Computed values

SCAN gives TiPS (P4/nmm, #129) (lattice fixed to that of ZrPS) a mean density of states in a window of roughly ±0.2 eV centred on EF of 0.425 states/eV per atom.
DFT-LDA gives ordered YScSe₁.₅S₀.₅ (Pm, #6) (-1% equibiaxial strain in (001)) a mean density of states in a window of roughly ±0.2 eV centred on EF of 0.286 states/eV per atom, an energy difference ΔE with respect to the unstrained lattice of 1.977 meV/atom and an average in-plane stress (σxx + σyy)/2 (tensile > 0) of -1.566 GPa.
HSE06 hybrid DFT predicts that LaSc3S4 (Pm-3m) (-1.5% biaxial strain in the (001) plane) has a mean density of states in a window of roughly ±0.2 eV centred on EF of 0.448 states/eV per atom, an energy difference ΔE with respect to the unstrained lattice of 7.519 meV/atom and an average in-plane stress (σxx + σyy)/2 (tensile > 0) of -4.219 GPa.
HSE06 hybrid DFT predicts that InGa₃N₃As (Cm, #8) ((010) biaxial strain, ε∥ = +3%, ε⊥ = 0) has a mean density of states in a window of roughly ±0.2 eV centred on EF of 0.050 states/eV per atom, an energy difference ΔE with respect to the unstrained lattice of 25.40 meV/atom and an average in-plane stress (σxx + σyy)/2 (tensile > 0) of 8.507 GPa.
optB86b-vdW predicts that TiTa₂Nb₃ (P4/mmm, #123) (+3% uniaxial strain parallel to [110]) has a mean density of states in a window of roughly ±0.2 eV centred on EF of 1.685 states/eV per atom.
r2SCAN meta-GGA predicts that Rh₂ZnIn (P4/mmm, #123) ((110) biaxial strain, ε∥ = +2%, ε⊥ = 0) has a mean density of states in a window of roughly ±0.2 eV centred on EF of 0.331 states/eV per atom, an avg. Fermi velocity vF of 6.107 10⁵ m/s, an energy difference ΔE with respect to the unstrained lattice of 14.83 meV/atom and an average in-plane stress (σxx + σyy)/2 (tensile > 0) of 7.544 GPa.
r2SCAN+SOC predicts that Nb₂Ta₂CN₃ (P3m1, #156) has a mean density of states in a window of roughly ±0.2 eV centred on EF of 0.490 states/eV per atom.
DFT-LDA gives Ir₄Ga₃Si (P4/mmm, #123) a mean density of states in a window of roughly ±0.2 eV centred on EF of 0.301 states/eV per atom.
optB88-vdW gives PdCo₈ (I4/mmm, #139) (+2% equibiaxial strain in (001)) a mean density of states in a window of roughly ±0.2 eV centred on EF of 1.178 states/eV per atom, a spin polarization around the Fermi energy of -75.03 % and a largest atomic spin magnetic moment of 1.685 Bohr magnetons.
HSE06 hybrid DFT predicts that Zr₄CN₃ (I4/mmm, #139) has a mean density of states in a window of roughly ±0.2 eV centred on EF of 0.232 states/eV per atom.
r2SCAN meta-GGA gives fluorite-type PtSn₂ (+1% equibiaxial strain in (111)) a mean density of states in a window of roughly ±0.2 eV centred on EF of 0.321 states/eV per atom, an avg. Fermi velocity vF of 9.214 10⁵ m/s, an energy difference ΔE with respect to the unstrained lattice of 1.825 meV/atom and an average in-plane stress (σxx + σyy)/2 (tensile > 0) of 1.337 GPa.
r2SCAN meta-GGA predicts that Mg₅Ga (R32, #155) has a mean density of states in a window of roughly ±0.2 eV centred on EF of 0.377 states/eV per atom, a Drude plasma energy ħω_p averaged over directions of 6.183 eV, a Drude ħω_p (ab-plane component) of 5.889 eV, an intraband plasma frequency ωp (E ∥ c) of 6.734 eV, a (ρλ)_avg over directions of 12.73 10⁻¹⁶ Ω m² and a basal-plane ρλ of 13.93 10⁻¹⁶ Ω m².
DFT-LDA gives ZrNb₂W₃ (P4/mmm, #123) (lattice fixed to that of MoNb₂W₃) a mean density of states in a window of roughly ±0.2 eV centred on EF of 0.923 states/eV per atom.
GGA-PBEsol gives W₂N (P6₃/mmc, #194) (+4.5% equibiaxial strain in (101̄0)) a mean density of states in a window of roughly ±0.2 eV centred on EF of 0.572 states/eV per atom, an energy difference ΔE with respect to the unstrained lattice of 81.43 meV/atom and an average in-plane stress (σxx + σyy)/2 (tensile > 0) of 22.46 GPa.
HSE06 hybrid DFT gives BaZn₃Al₄ (P4/mmm, #123) a mean density of states in a window of roughly ±0.2 eV centred on EF of 0.354 states/eV per atom.
optB88-vdW predicts that TiIr₃ (Pm3̄m, #221) (lattice fixed to that of TiNi₃) has a mean density of states in a window of roughly ±0.2 eV centred on EF of 0.489 states/eV per atom and an avg. Fermi velocity vF of 6.459 10⁵ m/s.
HSE06 hybrid DFT gives In3AuBi4 (I-42m) a mean density of states in a window of roughly ±0.2 eV centred on EF of 0.438 states/eV per atom.
HSEsol gives Mo₂W₇ (P3̄m1, #164) a mean density of states in a window of roughly ±0.2 eV centred on EF of 0.305 states/eV per atom.
LAK gives Ta2PtPd (Cmmm) (+0.5% biaxial strain in the (001) plane) a mean density of states in a window of roughly ±0.2 eV centred on EF of 0.608 states/eV per atom, an avg. Fermi velocity vF of 5.521 10⁵ m/s, an energy difference ΔE with respect to the unstrained lattice of 1.113 meV/atom and an average in-plane stress (σxx + σyy)/2 (tensile > 0) of 2.277 GPa.
BLYP predicts that CdPt₂In (Pmm2, #25) (remark: doubtful) has a mean density of states in a window of roughly ±0.2 eV centred on EF of 0.291 states/eV per atom and an avg. Fermi velocity vF of 10.98 10⁵ m/s.
HSE06 hybrid DFT gives Cu₂GeSTe₂ (Imm2, #44) (uniaxially strained by +3% along [001], zero transverse strain) a mean density of states in a window of roughly ±0.2 eV centred on EF of 0.131 states/eV per atom, an energy difference ΔE with respect to the unstrained lattice of 4.976 meV/atom and a uniaxial stress (tension positive) of 2.190 GPa.
HSE06 hybrid DFT gives ordered PbSi₀.₂₅Ge₀.₇₅ (P3m1, #156) ((101̄0) biaxial strain, ε∥ = -2.25%, ε⊥ = 0) a mean density of states in a window of roughly ±0.2 eV centred on EF of 0.047 states/eV per atom, an energy difference ΔE with respect to the unstrained lattice of 11.29 meV/atom and an average in-plane stress (σxx + σyy)/2 (tensile > 0) of -2.736 GPa.
GGA-PBEsol predicts that D019 WCo₃ (P6₃/mmc, #194) (-3% uniaxial strain parallel to [0001]) has a mean density of states in a window of roughly ±0.2 eV centred on EF of 0.843 states/eV per atom, a spin polarization around the Fermi energy of -3.34 %, a largest atomic spin magnetic moment of 0.190 Bohr magnetons, an energy difference ΔE with respect to the unstrained lattice of 16.39 meV/atom and a uniaxial stress (tension positive) of -15.42 GPa.
DFT-LDA predicts that TiPdGe (P6̄2m, #189) ((0001) biaxial strain, ε∥ = +3.6%, ε⊥ = 0) has a mean density of states in a window of roughly ±0.2 eV centred on EF of 0.515 states/eV per atom, an energy difference ΔE with respect to the unstrained lattice of 42.97 meV/atom and an average in-plane stress (σxx + σyy)/2 (tensile > 0) of 11.79 GPa.
r2SCAN meta-GGA predicts that Nb₃Au (P4/mmm, #123) has a mean density of states in a window of roughly ±0.2 eV centred on EF of 0.882 states/eV per atom, an avg. Fermi velocity vF of 3.898 10⁵ m/s, a VRH shear modulus G of 50.60 GPa, a modulus of elasticity (Hill average) of 139.0 GPa, a single-crystal elastic constant C11 of 261.1 GPa and a single-crystal elastic constant C12 of 156.1 GPa.
rev-vdW-DF2 predicts that ordered Sn₀.₃₇₅Si₀.₆₂₅ (R3m, #160) (pressure: 2 GPa) has a mean density of states in a window of roughly ±0.2 eV centred on EF of 0.027 states/eV per atom.
HSE06 hybrid DFT predicts that ScAuC2 (Amm2) has a mean density of states in a window of roughly ±0.2 eV centred on EF of 0.268 states/eV per atom and an avg. Fermi velocity vF of 5.927 10⁵ m/s.
r2SCAN meta-GGA gives AgYScAl (F4̄3m, #216) (lattice fixed to that of MgYScAl) a mean density of states in a window of roughly ±0.2 eV centred on EF of 0.651 states/eV per atom, an avg. Fermi velocity vF of 3.343 10⁵ m/s, a Drude plasma energy ħω_p averaged over directions of 3.108 eV and a (ρλ)_avg over directions of 20.23 10⁻¹⁶ Ω m².
optB88-vdW predicts that Au₃Cu (Cmmm, #65) has a mean density of states in a window of roughly ±0.2 eV centred on EF of 0.307 states/eV per atom and an avg. Fermi velocity vF of 10.78 10⁵ m/s.
r2SCAN+SOC gives Nb₂ZrC₃ (Immm, #71) a mean density of states in a window of roughly ±0.2 eV centred on EF of 0.307 states/eV per atom.
SCAN predicts that BaMgAg₂Si (I4̄m2, #119) has a mean density of states in a window of roughly ±0.2 eV centred on EF of 0.383 states/eV per atom.
r2SCAN+SOC predicts that Ru2Cu (I4/mmm) (on the lattice of Ru2Pt) has a mean density of states in a window of roughly ±0.2 eV centred on EF of 0.887 states/eV per atom and an avg. Fermi velocity vF of 4.804 10⁵ m/s.